Simulation summary

Compound  Symmetry  Case  Theory  Formation energy [eV]
CaZr4(PO4)6  R-3  neutral Ca vacancy, Ca-rich  r2SCAN  10.76
tetragonal pentatungsten trisilicide  -  neutral Si vacancy (V_Si), 4a position, fractional coordinates 0, 0, 0.25, silicon-rich environment  r2SCAN  1.71
GeSb4S7  P21/m  neutral S vacancy, site 2e at 0.01 0.25 0.61, S-rich  r2SCAN+rVV10  1.62
Pt3Ge2  Cmcm  neutral Ge vacancy (V_Ge), 4a position, fractional coordinates 0, 0, 0, germanium-rich environment  r2SCAN  1.33